| Compound | Symmetry | System | Functional | Remark | Result |
|---|---|---|---|---|---|
| P-doped amorphous SiO2 (PSG) with eight Si atoms for every P atom (simulation cell Si32P4O74) | - | reaction Si-O + NH3 → Si-NH2 + H-O of one molecule with one Si-O bond, at one 1.65 Å bond picked for a low transition state, with the attacked Si bonded to 4 O, and the leaving O to 1 P and 1 Si at an angle of 153° to the bond, at the transition state | r2SCAN+rVV10 | the glass is a bond-switching model; the highest of 2 saddles | Bader charge of the attacked Si 3.23 e; Bader charge of the leaving O -1.43 e; Bader charge of the molecule's N -1.68 e; Bader charge of the transferred H 0.66 e |
| ferroelectric LiTaO3 | R3c | interstitial As | G0W0 from r2SCAN + r2SCAN relaxation energies | a lower state may be missing; an unsure finite-size correction; the host's gap is unsure; the guest may have taken a host atom's site; not converged with the cell's size; not checked against measurements | transition level above valence band (+5/+3) 2.80 eV |
| α-quartz SiO2 | P3221 | point defect Zn_i | DD-RSH-CAM | a lower state may be missing; this method missed its lab check on levels | zero phonon line (hole capture at charge +1) 6.89 eV; relaxation energy (hole capture at charge +1) 2.14 eV; mean phonon energy (hole capture at charge +1) 63 meV; classical barrier to nonradiative capture (hole capture at charge +1) 2.64 eV; emission peak if radiative (hole capture at charge +1) 4.75 eV; emission width at 300 K (hole capture at charge +1) 0.94 eV |
| electron-impact cracking of CrOF gas to CrF⁺ + O + 2e⁻ | - | - | PBE0-D3(BJ)//ωB97X-D3(BJ) | not checked against measurements | thermochemical threshold energy at 0 K 12.96 eV |
| amorphous InGaZnO4 (cooled at 3 K/ps) | - | O atom (of a hydroxyl; neighbours Zn at 1.96 Å (which has 4 O), In at 2.17 Å (6 O); H at 0.983 Å; 0.98 Å from the defect) at interstitial H (charge +1; as a hydroxyl; nearest metals Zn at 2.3 Å, Ga at 2.4 Å, In at 2.5 Å, In at 2.8 Å and Zn at 3.0 Å) | r2SCAN | such values missed their lab check; a learned potential made the glass; includes a lasting rearrangement of the glass | quadrupole coupling C_Q of ¹⁷O -5.01 MHz; field-gradient asymmetry η 0.51 |
| amorphous In-Ti oxide (In:Ti = 5:1) | - | - | r2SCAN | a learned potential made the glass; not checked against measurements | mean electron effective mass 0.292 m_e; electronic dielectric constant 4.57; density 6.37 g/cm³ |
| Si2N2O | Cmc21 | N on O's site next to interstitial H, charge +1, spin 1/2, about Cs symmetry, nucleus: Si with 1 O at 1.62 Å and 3 N at 1.71 to 1.74 Å, 3.64 Å from the atom with the most spin, mean of 2 alike | r2SCAN on HSE06 geometries | the isotropic part lacks core polarization | isotropic ²⁹Si hyperfine coupling a 6.41 MHz; axial ²⁹Si hyperfine coupling b (A∥ = a + 2b) -0.12 MHz |
| H2S adsorbed on the clean GaN(10-10) surface | - | coverage 1.01 per nm², reacted: split into SH (on Ga) and H (on N), 1 S-H bond opened | RPBE-D3//r2SCAN+rVV10 | not checked against measurements | reactive adsorption energy from the gas (negative if exothermic) -2.57 eV |